{"compound": "NaLi2SbCl6", "space_group": "R3", "method": "r2SCAN with spin–orbit coupling", "energy separation of the spin-split valence bands [meV]": 12, "conduction band spin-splitting energy [meV]": 12, "spin-splitting parameter α of the conduction band [eV Å]": 0.20}
{"compound": "Rb3Ac(BO3)2", "space_group": "P-3m1", "method": "r2SCAN with spin–orbit coupling", "energy separation of the spin-split valence bands [meV]": 0.00, "valence-band spin-splitting constant [eV Å]": 0.00, "conduction band spin-splitting energy [meV]": 0.00, "spin-splitting parameter α of the conduction band [eV Å]": 0.00}
{"compound": "NaSn2F5", "space_group": "P42/nbc", "method": "r2SCAN with spin–orbit coupling", "energy separation of the spin-split valence bands [meV]": 0.00, "valence-band spin-splitting constant [eV Å]": 0.00, "conduction band spin-splitting energy [meV]": 0.00, "spin-splitting parameter α of the conduction band [eV Å]": 0.00}
{"compound": "IrPTe", "space_group": "P2_13", "method": "r2SCAN with spin–orbit coupling", "energy separation of the spin-split valence bands [meV]": 140, "conduction band spin-splitting energy [meV]": 1, "spin-splitting parameter α of the conduction band [eV Å]": 0.07}
{"compound": "C13H8N2OTe", "space_group": "C2", "method": "r2SCAN with spin–orbit coupling", "energy separation of the spin-split valence bands [meV]": 0.00, "conduction band spin-splitting energy [meV]": 0.00}
{"compound": "CH8N4O4S", "space_group": "P-1", "method": "r2SCAN with spin–orbit coupling", "energy separation of the spin-split valence bands [meV]": 0.00, "valence-band spin-splitting constant [eV Å]": 0.00, "conduction band spin-splitting energy [meV]": 0.00, "spin-splitting parameter α of the conduction band [eV Å]": 0.00}
{"compound": "Tl4PbU3O12", "space_group": "Im-3m", "method": "r2SCAN with spin–orbit coupling", "energy separation of the spin-split valence bands [meV]": 0.00, "valence-band spin-splitting constant [eV Å]": 0.00, "conduction band spin-splitting energy [meV]": 0.00, "spin-splitting parameter α of the conduction band [eV Å]": 0.00}
{"compound": "TlSb3F18", "space_group": "P-3", "method": "r2SCAN with spin–orbit coupling", "energy separation of the spin-split valence bands [meV]": 0.00, "valence-band spin-splitting constant [eV Å]": 0.00, "conduction band spin-splitting energy [meV]": 0.00, "spin-splitting parameter α of the conduction band [eV Å]": 0.00}